Calculated properties

r²SCAN-L run on Sc₃Ru₂Co (space group No. 123) finished: density of states within about 0.4 eV of the Fermi level = 0.716 states/eV per atom
WC run on ordered Ta₀.₅Nb₀.₅MnNi₂ (space group No. 123), (1+1) SL finished: density of states within about 0.4 eV of the Fermi level = 0.801 states/eV per atom, spin polarisation near the Fermi level = -28.42 %, largest spin moment on one atom = 2.337 μB
r²SCAN+rVV10 run on Al4N2PAs (space group Amm2) finished: density of states within about 0.4 eV of the Fermi level = 0.101 states/eV per atom
DFT (PBEsol) run on ordered LaCuZn₂Si₀.₅Ge₀.₅ (space group No. 25), (1+1) SL finished: density of states within about 0.4 eV of the Fermi level = 0.380 states/eV per atom